crystal, space group, case, method, remark, surface energy [J/m²]
Th3Bi2N2, I4/mmm, (107) surface, DFT (r2SCAN), -, 0.83
CoZn3, I4/mmm, (101) surface, DFT (r2SCAN), -, 1.50
Hf₃Pb₄TeO₁₃(0001), R3m, -, DFT (r2SCAN), may be polar, 0.98
BeCu₂I₄(100), I4̄2m, -, r2SCAN+rVV10, -, 0.28
CdCN2, R-3m, (11-20) surface, DFT (r2SCAN), -, 0.57
chalcopyrite ZnSiAs₂(102), -, -, r2SCAN+rVV10, -, 0.95
In2AlSb3, I-4m2, (110) surface, r2SCAN+rVV10, -, 0.75
HfNa₂Si₂O₇(001), P1̄, -, DFT (r2SCAN), -, 1.03
Ni₂CaGe₂(001), I4/mmm, "different surface termination, without spin polarization", DFT (PBEsol), -, 1.26
ScMn2B2, I4/mmm, (112) surface, DFT (r2SCAN), -, 2.18
SrZrSi2O7, P21/c, (011) surface, DFT (r2SCAN), -, 1.15
Ba3Al2O5F2, I4/mmm, (001) surface, DFT (r2SCAN), -, 0.26
Ni₃Si(303̄1), P6₃/mmc, NM calculation, DFT (r2SCAN), -, 2.23
L10 MnIr, P4/mmm, (100) surface, DFT (r2SCAN), -, 2.67
RuMn₄W₅(203), P4/mmm, -, DFT (r2SCAN), -, 2.69
Zr6Cu7Zn16, Fm-3m, (211) surface, DFT (r2SCAN), -, 1.77
AlNaK₂O₃(111̄), C2/m, -, DFT (r2SCAN), -, 0.40
C15 Mg₂Th(210), -, -, DFT (r2SCAN), -, 1.11
Mo₃Ti₃B₄(111), Amm2, -, DFT (r2SCAN), -, 3.36
AlSrSiH(011̄1), P3m1, -, DFT (r2SCAN), may be polar, 0.95
TiCo7, P-6m2, (11-20) surface, DFT (r2SCAN), -, 2.18
SrICl(001), Pnma, -, r2SCAN+rVV10, -, 0.15
TaRu3, P-6m2, (10-11) surface, DFT (r2SCAN), -, 2.70
Zn₃LaAs₃(112), Pnma, -, r2SCAN+rVV10, -, 0.82